Crystal  Space group  Method  Hole mass (harmonic mean over directions) [m_e]  Energy of mixing from Ba3Lu4O9 and Sr3Lu4O9 in the R3 structure [meV/atom]
rhombohedral BaLu4O9Sr2  R3, No. 146  DFT-PBEsol  1.128  -9.872